[AMSET (on HSE06's bands)] La2GaN3 in #15: electron mobility (μe) in the PD = 25.7 cm² V⁻¹ s⁻¹, hole mobility in the photodiode = 29.6 cm² V⁻¹ s⁻¹
[AMSET (on r²SCAN's bands)] GeO2 in Pa-3, wavelength: 248, thickness: 2000, diameter: 50, bias: 3, gap: HSE06, bands: semilocal, permittivity: 4.8 (remark: with an input set by hand): electron mobility (μe) in the PD = 554.2 cm² V⁻¹ s⁻¹, hole mobility in the photodiode = 10.8 cm² V⁻¹ s⁻¹
[AMSET (on r²SCAN's bands)] NaZnAs in #129: electron mobility (μe) in the PD = 119.3 cm² V⁻¹ s⁻¹, hole mobility in the photodiode = 59.5 cm² V⁻¹ s⁻¹
[AMSET (on r²SCAN's bands)] NaAlP2S6 in #43: electron mobility (μe) in the PD = 18.0 cm² V⁻¹ s⁻¹, hole mobility in the photodiode = 3.0 cm² V⁻¹ s⁻¹